According to r²SCAN+rVV10//rev-vdW-DF2, Mo(CH2CHCH2)Cp(CO)2 adsorbed on Mo(110) precovered with 1.7 CH2CHCH2 per nm² (simulation cell of 1.75 nm² in the surface plane) (remark: the same calculation in rev-vdW-DF2 missed its lab check on clean surfaces; an adsorbed state may be short-lived; it may split as it lands) has a change in adsorption energy relative to the clean surface (positive = weaker binding) of 0.44 eV.
According to RPBE//rev-vdW-DF2, HF adsorbed on Ir(211) precovered with 12.8 F per nm² (1.09 nm² cell) (remark: the same calculation in rev-vdW-DF2 missed its lab check on clean surfaces; the layer rearranges into a higher form than its reference, and a lower one may exist; an adsorbed state may be short-lived; it binds differently on the clean surface) has a change in adsorption energy relative to the clean surface (positive = weaker binding) of 0.35 eV.
According to RPBE//rev-vdW-DF2, SiHCl2 adsorbed on the Cp-precovered, Ni/Si-terminated NiSi(111) surface (1.9 Cp/nm²) (simulation cell of 1.54 nm² in the surface plane) (remark: the same calculation in rev-vdW-DF2 missed its lab check on clean surfaces; the clean surface's cell may differ in width) has a change in adsorption energy relative to the clean surface (positive = weaker binding) of -0.02 eV.
According to optB88-vdW//rev-vdW-DF2, H2O adsorbed on Ru(0001) precovered with 1.9 (EtCp) per nm² (1.59 nm² cell) (remark: the same calculation in rev-vdW-DF2 missed its lab check on clean surfaces; the clean surface's cell may differ in width) has a change in adsorption energy relative to the clean surface (positive = weaker binding) of 0.12 eV.
According to rev-vdW-DF2, atomic O adsorbed on Rh(111) precovered with 1.9 (EtCp) per nm² (1.57 nm² cell) (remark: this method missed its lab check on clean surfaces; the clean surface's cell may differ in width) has a change in adsorption energy relative to the clean surface (positive = weaker binding) of 0.05 eV.
According to optB88-vdW//rev-vdW-DF2, Cu(acac)2 adsorbed on Al-terminated θ-CuAl2(001) precovered with 2.7 CH3CH(CH2)CH3 per nm² (1.83 nm² cell, acac: acetylacetonate) (remark: the same calculation in rev-vdW-DF2 missed its lab check on clean surfaces; the surface itself rearranges; it may split as it lands; a bond is so stretched that an adsorbate may be little more than its pieces; the search may have missed a lower arrangement of the layer) has a change in adsorption energy relative to the clean surface (positive = weaker binding) of 0.28 eV.
At the RPBE//rev-vdW-DF2 level, C2H5-precovered (4.7 nm⁻²), Al-terminated RuAl(100) with adsorbed RuO4 (simulation cell of 1.07 nm² in the surface plane) (remark: the same calculation in rev-vdW-DF2 missed its lab check on clean surfaces; the layer rearranges into a higher form than its reference, and a lower one may exist; the surface itself rearranges) shows a change in adsorption energy relative to the clean surface (positive = weaker binding) of 2.67 eV.
At the rev-vdW-DF2 level, Al(CH3)2Cl adsorbed on Al/Ni-terminated NiAl(110) precovered with 8.5 CO per nm² (0.94 nm² cell) (remark: this method missed its lab check on clean surfaces; it binds differently on the clean surface) shows a change in adsorption energy relative to the clean surface (positive = weaker binding) of 0.58 eV.
At the r²SCAN+rVV10//rev-vdW-DF2 level, adsorbed H2 on Al3Sc(111) (mixed Al/Sc termination, Al precoverage 13.8 nm⁻²) (simulation cell of 1.16 nm² in the surface plane) (remark: the same calculation in rev-vdW-DF2 missed its lab check on clean surfaces; it binds differently on the clean surface) shows a change in adsorption energy relative to the clean surface (positive = weaker binding) of 0.26 eV.
According to RPBE//rev-vdW-DF2, CO2(ads) on Si-terminated t-MoSi2(112) (O precoverage = 12.1 nm⁻²) (simulation cell of 1.24 nm² in the surface plane) (remark: the same calculation in rev-vdW-DF2 missed its lab check on clean surfaces; the surface itself rearranges; the layer has a lower arrangement that the search missed; may include a further rebuilding of the surface; it binds differently on the clean surface) has a change in adsorption energy relative to the clean surface (positive = weaker binding) of 0.21 eV.
At the RPBE//rev-vdW-DF2 level, Co(CH2CHCH2)(CO)2 adsorbed on (100)-oriented, Co/Si-terminated CoSi after prior adsorption of 3.8 CO per nm² (simulation cell of 1.56 nm² in the surface plane) (remark: the same calculation in rev-vdW-DF2 missed its lab check on clean surfaces; an adsorbed state may be short-lived; the clean surface's cell may differ in width) shows a change in adsorption energy relative to the clean surface (positive = weaker binding) of 0.06 eV.
According to rev-vdW-DF2, SiH3N(CH3)2 adsorbed on Ni-terminated δ-Ni2Si(100) (axes b < a < c) precovered with 1.3 iPr-amd per nm² (1.57 nm² cell, iPr-amd: N,N'-diisopropylacetamidinate) (remark: this method missed its lab check on clean surfaces; the surface itself rearranges; the layer rearranges into a higher form than its reference, and a lower one may exist; an adsorbed state may be short-lived; it may split as it lands; the clean surface's cell may differ in width) has a change in adsorption energy relative to the clean surface (positive = weaker binding) of 0.57 eV.